Zr12Li23N23 in R3
functional: r2SCAN meta-GGA
B0: 136 GPa

GaMgSrLiSe4 in I-4
functional: r2SCAN meta-GGA
B0: 39 GPa

Sr2B2O5 in P-1
functional: r2SCAN meta-GGA
B0: 72 GPa

Al3Ga5PdO14 in R3
functional: r2SCAN meta-GGA
B0: 176 GPa

NbMgYCaO6 in P2_1
functional: r2SCAN meta-GGA
B0: 159 GPa

InY3As2Te2 in P3m1
functional: r2SCAN meta-GGA
B0: 47 GPa

Sc3As2S in Immm
functional: r2SCAN+rVV10
B0: 98 GPa

Nb9B2N8 in P-6m2
functional: r2SCAN meta-GGA
B0: 325 GPa

TiMoAl2Si2 in C2
functional: r2SCAN meta-GGA
B0: 158 GPa

GaInZnO4 in P2/m
functional: r2SCAN meta-GGA
B0: 177 GPa

Y11Lu11Pb2O36 in Pm
functional: r2SCAN meta-GGA
B0: 140 GPa

WTa9 in Cmmm
functional: r2SCAN+rVV10
B0: 218 GPa

Ga4Zn2PtRu2 in I4/mmm
functional: r2SCAN meta-GGA
B0: 169 GPa

Ge2SeS in R3m
functional: r2SCAN+rVV10
B0: 40 GPa

RhRu in P-3m1
functional: r2SCAN meta-GGA
B0: 306 GPa

LiAlSi2N4 in Pbca
functional: r2SCAN meta-GGA
B0: 186 GPa

Zn4Ni5Ge2 in Immm
functional: r2SCAN meta-GGA
B0: 154 GPa

NbZrAlO6 in P321
functional: r2SCAN meta-GGA
B0: 216 GPa

Nb8BaO14 in Pbam
functional: r2SCAN meta-GGA
B0: 192 GPa

Ba6Ti3O14 in C2/c
functional: r2SCAN+rVV10
B0: 105 GPa

Mg17Rb2Te18 in P-4m2
functional: r2SCAN+rVV10
B0: 36 GPa

Gd2Te2Se in R-3m
functional: r2SCAN meta-GGA
B0: 19 GPa

Pt2NiSi3 in Pnma
functional: r2SCAN meta-GGA
B0: 188 GPa

BiLu7O12 in C2/c
functional: r2SCAN meta-GGA
B0: 159 GPa